When Rh12BaB6 (R-3m) is calculated with r2SCAN, the NN Rh–B separation is 2.21 Å and the NN Ba–Rh separation is 3.36 Å. When FeTaZr (Amm2) is calculated with r2SCAN, the formation enthalpy is -0.04 eV atom⁻¹. We ran r2SCAN+rVV10 on In3CuAs2Se2 (P-4m2) and found that its mean net atomic charge of Cu from Bader analysis is 0.41 e, its mean net atomic charge of In from Bader analysis is 0.93 e, its mean net atomic charge of As from Bader analysis is -0.83 e and its mean net atomic charge of Se from Bader analysis is -0.76 e. We ran r2SCAN+rVV10 on CeBa2NaSe4 (P2/m) and found that its cell volume per atom is 31.5 A^3/atom.